Simulation summary

rev-vdW-DF2 predicts that Rh(100) with adsorbed CHC(O)CHCO has a shortest bond from adsorbate C to surface Rh of 1.98 Å, a shortest bond from adsorbate O to surface Rh of 2.12 Å, a longest C-H bond length within the adsorbate of 1.10 Å, a longest C-C bond length within the adsorbate of 1.49 Å and a longest C-O bond length within the adsorbate of 1.32 Å.